Simulation summary

DFT-HSE06 predicts that a vacant Si site near the boundary between SiO2 and a Si(110) substrate (8.6 Å into the Si from interface 1, at a site bonded to 4 Si) (remark: one site in one model) has a total spin magnetization in charge state -1 of 1 μB, a nearest Si–Si spacing across the vacancy for q = -1 of 2.76 Å and a Hirshfeld spin on the main spin-bearing atom, Si, q = -1 of 0.27 μB.
DFT-HSE06 gives a Si vacancy near the interface of SiO2 on 4H-SiC(11-20) (3.8 Å into the 4H-SiC from interface 2, at a site bonded to 4 C) (remark: one site in one model) a total spin magnetization in charge state -1 of 3 μB, a nearest C–C spacing across the vacancy for q = -1 of 3.30 Å and a Hirshfeld spin on the main spin-bearing atom, C, q = -1 of 0.51 μB.
DFT-HSE06 predicts that free-standing 2H-WSe2 monolayer with an adsorbed Hf atom (remark: the same atoms are lower as another defect; the spin is unsure; such sites, shapes and spins missed their lab check) has a M_tot (spin only, q = -1) of 5 μB.
DFT-HSE06 predicts that an O vacancy near the interface of amorphous Al2O3 on amorphous SiO2 (1.2 Å into the amorphous Al2O3 from interface 2, at a site bonded to 2 Al) (remark: one site in one model) has a total spin magnetization in charge state +2 of 0.00 μB and a nearest Al–Al spacing across the vacancy for q = +2 of 6.29 Å.
DFT-HSE06 gives V_O–N complex near the a-HfO2/a-In2O3 interface (1.3 Å into the amorphous In2O3 from interface 1) (remark: one site in one model) a total spin magnetization in charge state -1 of 0.00 μB, a nearest-neighbor distance of the N atom, to In, charge state -1 of 2.066 Å and an IAO partial charge on N (charge state -1) of -0.95 e.
DFT-HSE06 gives nitrogen vacancy (V_N) in the vicinity of the Al2O3/GaN(0001) interface (3.5 Å into the GaN from interface 2, the N face, (000-1), of GaN against Al2O3, at a site bonded to 4 Ga) (remark: one site in one model) a total spin magnetization in charge state +3 of 0.00 μB and a nearest Ga–Ga spacing across the vacancy for q = +3 of 3.73 Å.
DFT-HSE06 gives interstitial O near the a-HfO2/a-SiO2 interface (0.3 Å into the amorphous HfO2 from interface 2, bonded to 2 O at charge +2, bonded to 1 Hf + 1 Si at charge -2) (remark: one site in one model) a total spin magnetization in charge state +2 of 0.00 μB, a shortest bond length of the O atom, to O, charge state +2 of 1.394 Å and an IAO partial charge on O (charge state +2) of 0.00 e.
DFT-HSE06 gives Ti on an outer site of S in free-standing monolayer TiS3 (remark: may be a broken-symmetry spin state; such sites, shapes and spins missed their lab check) a M_tot (spin only, q = +1) of 1 μB and a M_tot (spin only, q = -1) of 1 μB.
DFT-HSE06 gives an O vacancy near an interface of the HfO2/SiO2/Si(110) stack (2.2 Å into the amorphous SiO2 from interface 2, the first interface of SiO2 with HfO2, at a site bonded to 1 Hf + 1 Si) (remark: one site in one model) a total spin magnetization in charge state 0 of 0.00 μB and a d_min(Si-Hf) across the vacancy, q = 0 of 3.13 Å.
DFT-HSE06 predicts that CH group replacing one S atom in a suspended 1T-SnS2 monolayer (remark: such sites, shapes and spins missed their lab check) has a M_tot (spin only, q = +2) of 1 μB, a M_tot (spin only, q = +1) of 0.0 μB, a M_tot (spin only, q = 0) of 1 μB and a M_tot (spin only, q = -1) of 0.0 μB.
DFT-HSE06 predicts that vanadium on Mo's site in free-standing monolayer MoS2 (2H) under 2% biaxial compression (remark: such sites, shapes and spins missed their lab check) has a M_tot (spin only, q = +1) of 2 μB, a nearest-neighbor distance of the V atom (to S) in the +1 charge state of 2.32 Å, a Bader charge of the V atom in charge state +1 of 1.45 e, a M_tot (spin only, q = 0) of 1 μB, a nearest-neighbor distance of the V atom (to S) in the 0 charge state of 2.29 Å and a Bader charge of the V atom in charge state 0 of 1.45 e.
DFT-HSE06 gives an O vacancy near the interface of amorphous Al2O3 on the (001) surface of bixbyite In2O3 (0.0 Å into the bixbyite In2O3 from interface 1, at a site bonded to 1 Al + 2 In) (remark: one site in one model) a total spin magnetization in charge state 0 of 0.00 μB and a d_min(Al-In) across the vacancy, q = 0 of 2.71 Å.
DFT-HSE06 gives an Mo atom at an interstitial site inside a suspended 2H-MoTe2 monolayer (remark: the spin is unsure; may be a broken-symmetry spin state; such sites, shapes and spins missed their lab check) a M_tot (spin only, q = -2) of 2 μB.
DFT-HSE06 predicts that interstitial H near the a-ZrO2/a-Al2O3 interface (2.8 Å into the amorphous ZrO2 from interface 1, bonded to 1 O at charge +1, bonded to 2 Zr at charge -1) (remark: one site in one model) has a total spin magnetization in charge state -1 of 0.00 μB, a nearest-neighbor distance of the H atom, to Zr, charge state -1 of 1.969 Å and an IAO partial charge on H (charge state -1) of -0.25 e.
DFT-HSE06 gives V_O–F complex near the a-SiO2/a-InGaZnO4 interface, model 2 (0.4 Å into the amorphous SiO2 from interface 1) (remark: one site in one model) a total spin magnetization in charge state -1 of 0.00 μB, a nearest-neighbor distance of the F atom, to Si, charge state -1 of 1.615 Å and an IAO partial charge on F (charge state -1) of -0.50 e.
DFT-HSE06 predicts that Ge_S defect in a free-standing 2H-WS2 monolayer (remark: such sites, shapes and spins missed their lab check) has a M_tot (spin only, q = +1) of 1 μB, a nearest-neighbor distance of the Ge atom (to W) in the +1 charge state of 2.83 Å, a Bader charge of the Ge atom in charge state +1 of 0.38 e, a M_tot (spin only, q = 0) of 2 μB, a nearest-neighbor distance of the Ge atom (to W) in the 0 charge state of 2.79 Å and a Bader charge of the Ge atom in charge state 0 of 0.21 e.
DFT-HSE06 gives interstitial H near the Si4O5N2/Si(001) interface (0.4 Å into the Si from interface 2, bonded to 1 Si at charge +1, bonded to 1 Si at charge -1) (remark: one site in one model) a total spin magnetization in charge state 0 of 1 μB, a nearest-neighbor distance of the H atom, to Si, charge state 0 of 1.49 Å, an IAO partial charge on H (charge state 0) of -0.16 e and a Hirshfeld spin on the main spin-bearing atom, Si, q = 0 of 0.47 μB.
DFT-HSE06 predicts that the H interstitial near the interfaces of a Hf0.5Zr0.5O2/SiO2/Si(001) gate stack (4.8 Å into the amorphous Hf0.5Zr0.5O2 from interface 2, the first interface of SiO2 with Hf0.5Zr0.5O2, bonded to 1 O at charge +1, bonded to 1 Hf + 2 Zr at charge -1) (remark: one site in one model) has a total spin magnetization in charge state +1 of 0.00 μB, a nearest-neighbor distance of the H atom, to O, charge state +1 of 0.979 Å and an IAO partial charge on H (charge state +1) of 0.38 e.
HSE06-D3(BJ) on r²SCAN+rVV10 geometries gives one H2 molecule on free-standing monolayer h-BN with a single B vacancy (dissociated and chemisorbed) (remark: one such state, which may not be the lowest) a net spin magnetic moment μs of 1 μB and a computed band gap at Γ for a periodic sheet of 71 atoms of 2.30 eV.
DFT-HSE06 gives interstitial H near the interface of HfO2/SiO2 on Si0.75Ge0.25(001) strained to Si (6.6 Å into the Si0.75Ge0.25 from interface 4, the lower (001) face of Si0.75Ge0.25 against SiO2, bonded to 2 Si at charge +1, bonded to 1 Si at charge -1) (remark: one site in one model) a total spin magnetization in charge state +1 of 0.00 μB, a nearest-neighbor distance of the H atom, to Si, charge state +1 of 1.592 Å and an IAO partial charge on H (charge state +1) of -0.14 e.
DFT-HSE06 predicts that N_O with added F near the a-Al2O3/a-InGaZnO4 interface (0.2 Å into the amorphous InGaZnO4 from interface 1) (remark: one site in one model) has a total spin magnetization in charge state 0 of 0.00 μB.
DFT-HSE06 gives interstitial H near the interface of amorphous HfO2 on amorphous InGaZnO4 (1.0 Å into the amorphous InGaZnO4 from interface 2, bonded to 1 O at charge +1, bonded to 1 Hf + 1 In at charge -1) (remark: one site in one model) a total spin magnetization in charge state +1 of 0.00 μB, a nearest-neighbor distance of the H atom, to O, charge state +1 of 0.965 Å and an IAO partial charge on H (charge state +1) of 0.33 e.
DFT-HSE06 gives interstitial O near the a-HfO2/a-In3GaZn2O8 interface (5.8 Å into the amorphous In3GaZn2O8 from interface 2, bonded to 1 O at charge +2, bonded to 1 Ga + 2 In + 1 Zn at charge -2) (remark: one site in one model; the defect moves or rebonds away from this site) a total spin magnetization in charge state -2 of 0.00 μB, a nearest-neighbor distance of the O atom, to Ga, charge state -2 of 2.048 Å and an IAO partial charge on O (charge state -2) of -0.89 e.
DFT-HSE06 predicts that O-deficient site (V_O) with 2 H added, close to the a-Al2O3/a-InGaZn4O7 interface (0.2 Å into the amorphous Al2O3 from interface 1) (remark: one site in one model; the passivant doesn't stay bonded at the defect) has a total spin magnetization in charge state +4 of 0.00 μB.
DFT-HSE06 gives V_O–H complex near the a-HfO2/a-InGaZn4O7 interface (1.8 Å into the amorphous HfO2 from interface 1) (remark: one site in one model) a total spin magnetization in charge state +2 of 1 μB, a nearest-neighbor distance of the H atom, to Hf, charge state +2 of 2.254 Å, an IAO partial charge on H (charge state +2) of -0.01 e and a Hirshfeld spin on the main spin-bearing atom, H, q = +2 of 0.43 μB.
RPBE-D3(0) on r²SCAN+rVV10 geometries gives a single F atom interacting with a free-standing graphene sheet with one C vacancy (at the transition state for passing through) a net spin magnetic moment μs of 1 μB.
DFT-HSE06 predicts that O-deficient site (V_O) with 2 F added, close to the a-HfO2/a-InGa3Zn2O8 interface (1.4 Å into the amorphous InGa3Zn2O8 from interface 1) (remark: one site in one model) has a total spin magnetization in charge state 0 of 0.00 μB.
DFT-r2SCAN gives one excess Na atom in hydrogenated a-Si with 10% H (charge +1, mean over cells) (remark: a learned potential made the glass; a saddle is unconfirmed) a net spin moment at the migration saddle point of 0 μB, a nearest-neighbor distance of Na at the transition state of migration of 2.31 Å and a transition-state strain energy of the glass matrix for migration of 0.45 eV.
DFT-HSE06 gives a single oxygen vacancy near the interface between (100)-oriented orthorhombic Hf0.5Zr0.5O2 and the amorphous SiO2 beneath it (5.7 Å into the amorphous SiO2 from interface 1, at a site bonded to 2 Si) (remark: one site in one model) a total spin magnetization in charge state 0 of 0.00 μB and a nearest Si–Si spacing across the vacancy for q = 0 of 2.38 Å.
DFT-HSE06 predicts that As substituting for S in free-standing monolayer GaS (remark: such sites, shapes and spins missed their lab check) has a M_tot (spin only, q = +1) of 0.0 μB, a nearest-neighbor distance of the As atom (to Ga) in the +1 charge state of 2.38 Å, a Bader charge of the As atom in charge state +1 of -0.48 e, a M_tot (spin only, q = 0) of 1 μB, a nearest-neighbor distance of the As atom (to Ga) in the 0 charge state of 2.40 Å and a Bader charge of the As atom in charge state 0 of -0.57 e.
DFT-HSE06 gives a three-Ga-backed N dangling-bond trap near Si3N4 on polar-face GaN (1.0 Å deep in GaN, interface 2, N-face (000-1) GaN/Si3N4) (remark: one site in one model) a total spin magnetization in charge state 0 of 1 μB, a nearest-neighbor distance of the N atom, to Ga, charge state 0 of 1.905 Å, an IAO partial charge on N (charge state 0) of -0.59 e and a Hirshfeld spin on the main spin-bearing atom, N, q = 0 of 0.75 μB.
DFT-HSE06 gives isolated Li adatom on an unsupported 1T-PtSe2 monolayer (remark: such sites, shapes and spins missed their lab check) a M_tot (spin only, q = +1) of 0.0 μB, a nearest-neighbor distance of the Li atom (to Se) in the +1 charge state of 2.59 Å, a z(Li) − z(outer atomic plane), charge state q = +1 of 1.48 Å, a Bader charge of the Li atom in charge state +1 of 0.91 e, a M_tot (spin only, q = 0) of 1 μB and a nearest-neighbor distance of the Li atom (to Se) in the 0 charge state of 2.51 Å.